| Crystal | Symmetry | System | Theory | Volume [Å³/atom] |
|---|---|---|---|---|
| orthorhombic ordered Sn0.375Si0.125Ge0.5 | Amm2, no. 38 | biaxially strained by -0.5% in the (100) plane | GFN1-xTB (tight binding) | 25.9 |
| tetragonal Ti2CuB2 | P4/mbm, no. 127 | - | TPSS | 10.6 |
| monoclinic ZrTiAs2O | C2/m, no. 12 | - | r²SCAN+D3(BJ) | 18.1 |
| La3YO6 | Cm | - | r²SCAN+rVV10 | 15.5 |